Formula & Theory & Length of the breaking Al-Cl bond in the transition state [Å] & Transition-state imaginary-mode wavenumber with immobile slab atoms, sign dropped [cm-1] & net Bader charge on the adsorbate in the activated complex [e] & Zero-point energy correction to the forward activation energy [eV] \\
\hline
the reaction AlCl3* → AlCl2* + Cl* on Al/Cu-terminated η2-CuAl(001) (axes b < c < a) & rev-vdW-DF2 & 2.87 & 65 & -0.89 & -0.03 \\